DFT results

When wurtzite Al<sub>0.67</sub>Sc<sub>0.33</sub>N with 6.25% Ca on the cation sublattice compensated by V_N on 2.08% of N sites (stress-free, one quasi-random Al29Sc16Ca3N47 cell) is calculated with DFT-PBEsol (remark: the same calculation in r2SCAN+rVV10 missed its lab check), the electronic dielectric constant in the basal plane is 5.56 and the high-frequency dielectric constant parallel to the c axis is 5.84.
We ran r2SCAN+rVV10 on calcium- and silicon-codoped wurtzite AlN, with 16.7% and 16.7% of cation sites occupied, respectively ((0001) film at +2% biaxial strain, one quasi-random Al32Ca8Si8N48 cell) (remark: this method missed its lab check) and found that its electronic dielectric constant in the basal plane is 4.54 and its high-frequency dielectric constant parallel to the c axis is 4.61.
When wurtzite GaN doped with 8.33% In on the cation sites ((0001) film at +1% biaxial strain, one quasi-random Ga44In4N48 cell) is calculated with r2SCAN+rVV10 (remark: this method missed its lab check), the electronic dielectric constant in the basal plane is 5.64 and the high-frequency dielectric constant parallel to the c axis is 5.73.
When wurtzite Al<sub>0.83</sub>Sc<sub>0.17</sub>N doped with 8.33% Gd on the cation sites (stress-free, one quasi-random Al36Sc8Gd4N48 cell) is calculated with DFT (LDA) (remark: the same calculation in r2SCAN+rVV10 missed its lab check), the electronic dielectric constant in the basal plane is 5.30 and the high-frequency dielectric constant parallel to the c axis is 5.52.
When wurtzite ZnO doped with 41.7% Cd on the cation sites (stress-free, one quasi-random Zn28Cd20O48 cell) is calculated with DFT-HSE06 (remark: the same calculation in r2SCAN+rVV10 missed its lab check), the electronic dielectric constant in the basal plane is 4.13 and the high-frequency dielectric constant parallel to the c axis is 4.20.
We ran DFT-PBEsol on calcium- and hafnium-codoped wurtzite AlN, with 16.7% and 16.7% of cation sites occupied, respectively ((0001) film at -3% biaxial strain, one quasi-random Al32Ca8Hf8N48 cell) (remark: the same calculation in r2SCAN+rVV10 missed its lab check) and found that its electronic dielectric constant in the basal plane is 5.44 and its high-frequency dielectric constant parallel to the c axis is 5.63.
When wurtzite AlN with In on 16.7% of the cation sites, with the dopants filling adjacent basal planes in turn (stress-free, Al40In8N48 cell) is calculated with r2SCAN+rVV10 (remark: this method missed its lab check), the electronic dielectric constant in the basal plane is 4.59 and the high-frequency dielectric constant parallel to the c axis is 4.83.
We ran DFT (LDA) on wurtzite GaN with Be on 25% of the cation sites and Sn on 25% of the cation sites (stress-free, one quasi-random Ga24Be12Sn12N48 cell) (remark: the same calculation in r2SCAN+rVV10 missed its lab check) and found that its electronic dielectric constant in the basal plane is 6.40 and its high-frequency dielectric constant parallel to the c axis is 6.56.
When wurtzite AlN doped with 8.33% B on the cation sites ((0001) film at +3% biaxial strain, one quasi-random Al44B4N48 cell) is calculated with DFT (LDA) (remark: the same calculation in r2SCAN+rVV10 missed its lab check), the electronic dielectric constant in the basal plane is 4.63 and the high-frequency dielectric constant parallel to the c axis is 4.77.
We ran DFT-PBEsol on wurtzite AlN with Dy on 8.33% of the cation sites (stress-free, one quasi-random Al44Dy4N48 cell) (remark: the same calculation in r2SCAN+rVV10 missed its lab check) and found that its electronic dielectric constant in the basal plane is 4.87 and its high-frequency dielectric constant parallel to the c axis is 5.08.
We ran r2SCAN+rVV10 on wurtzite GaN doped with 25% Sc on the cation sites ((0001) film at -1% biaxial strain, one quasi-random Ga36Sc12N48 cell) (remark: this method missed its lab check) and found that its electronic dielectric constant in the basal plane is 5.63 and its high-frequency dielectric constant parallel to the c axis is 5.82.
When wurtzite GaN doped with 6.25% B on the cation sites (stress-free, one quasi-random Ga45B3N48 cell) is calculated with DFT (LDA) (remark: the same calculation in r2SCAN+rVV10 missed its lab check), the electronic dielectric constant in the basal plane is 5.64 and the high-frequency dielectric constant parallel to the c axis is 5.82.
We ran r2SCAN+rVV10 on strontium- and zirconium-codoped wurtzite AlN, with 25% and 25% of cation sites occupied, respectively (stress-free, one quasi-random Al24Sr12Zr12N48 cell) (remark: this method missed its lab check) and found that its electronic dielectric constant in the basal plane is 5.65 and its high-frequency dielectric constant parallel to the c axis is 5.72.
When wurtzite AlN doped with 16.7% Lu on the cation sites ((0001) film at +2% biaxial strain, one quasi-random Al40Lu8N48 cell) is calculated with DFT-r2SCAN (remark: the same calculation in r2SCAN+rVV10 missed its lab check), the electronic dielectric constant in the basal plane is 4.65 and the high-frequency dielectric constant parallel to the c axis is 4.82.
We ran DFT (LDA) on sodium- and yttrium-codoped wurtzite ZnO, with 4.17% and 4.17% of cation sites occupied, respectively (stress-free, one quasi-random Zn44Na2Y2O48 cell) (remark: the same calculation in r2SCAN+rVV10 missed its lab check) and found that its electronic dielectric constant in the basal plane is 4.78 and its high-frequency dielectric constant parallel to the c axis is 4.84.
When magnesium- and silicon-codoped wurtzite AlN, with 16.7% and 16.7% of cation sites occupied, respectively ((0001) film at +1% biaxial strain, one quasi-random Al32Mg8Si8N48 cell) is calculated with DFT (LDA) (remark: the same calculation in r2SCAN+rVV10 missed its lab check), the electronic dielectric constant in the basal plane is 4.54 and the high-frequency dielectric constant parallel to the c axis is 4.73.